[r²SCAN+rVV10 with HSE06 band edges] I4/m Ba2CaWO6(112) on I-42d CuInSe2(110): valence band discontinuity ΔEv (positive if higher in Ba2CaWO6) = -2.82 eV, conduction band discontinuity ΔEc (positive if higher in Ba2CaWO6) = 0.68 eV
[r²SCAN+rVV10 with HSE06 band edges] Nb (100)/1L-MoSe2 (remark: the sheet didn't stay whole; this method failed a lab check: a barrier's change between two contacts, against spectra): n-SBH = 1.034 eV, p-SBH = 0.771 eV